Computed values

With DFT (r2SCAN), we obtain for Cu_In near the a-HfO2/a-In2O3 interface (3.2 Å into the amorphous In2O3 from interface 1) (remark: one site in one model; the glass itself may hold the carrier; includes a wider rearrangement of the stack; involves a charge at which the stack's own anions bond to each other) a trap energy E_T − E_V for the +2/0 transition, with respect to the a-In2O3 valence band of 0.54 eV and a trap energy E_T − E_V for the +1/-1 transition, with respect to the a-In2O3 valence band of 0.57 eV.